First-principles data

interstitial O in amorphous In-Zn oxide (In:Zn = 1:3) (at a site where it rests at charge 0 as a peroxide ion, with O bonded to Zn at 1.98 Å, In at 2.18 Å, and O bonded to Zn at 1.94 Å, Zn at 2.08 Å, In at 2.27 Å) was studied in DD-PBE0 (remark: a learned potential made the glass; not checked against measurements, and a related check on crystals missed; a single hole may be bound too weakly; one site in one model; includes a lasting rearrangement of the glass), where its effective electron–electron correlation energy U equals -0.80 eV.
an isolated slab with 4 metal-atom layers built from bulk non-polar Pbcn ZrO2 in the (110) orientation (top and bottom surfaces each with 3 H2O added per 39 Å², Miller indices of the 5.0 × 5.6 × 5.2 Å cell) was studied in r²SCAN+rVV10 (remark: not checked against measurements; the Pbcn crystal isn't quite a minimum; it may have no barrier to the lower form; only metastable), where its average bond length in cation layer 1 from the surface (averaged over both surfaces) equals 2.115 Å and its average bond length in cation layer 2 from the surface (averaged over both surfaces) equals 2.129 Å.